Simulation summary

formula & method & remark & log10 of the forward rate coefficient in s⁻¹ at 200 °C & log10 of the forward rate coefficient in s⁻¹ at 300 °C & log10 of the forward rate coefficient in s⁻¹ at 400 °C & log10 of the backward rate constant in site⁻¹ s⁻¹ at 300 °C and unit coverages \\
\hline
the reaction Rh(C2H4)* → Rh* + C2H4* on Rh(211) & harmonic transition-state theory on r²SCAN+rVV10//rev-vdW-DF2 & the same calculation in rev-vdW-DF2 missed its lab check on barriers; the saddle is mainly another motion than the bond's breaking; the slab's lower magnetic state isn't used & 7.6 & 8.5 & 9.0 & 8.0 \\
the reaction TiHNCl* → TiHN* + Cl* on N/Ti-terminated TiN(100) & harmonic transition-state theory on optB88-vdW//rev-vdW-DF2 & the same calculation in rev-vdW-DF2 missed its lab check on barriers & -1.4 & 1.1 & 2.8 & 11.6 \\